compound; space group; case; method; remark; work function minus that of the bare surface [eV]
Cu; Fm-3m; solute Co on the (111) surface, unreconstructed, with the B step (close-packed, with a triangular microfacet), on the vicinal (332) surface with terraces 11.7 Å wide, one Co per 7.6 Å of step, with Co attached to the step as an adatom; DFT (PBEsol); converged only to about 0.04 eV; -0.05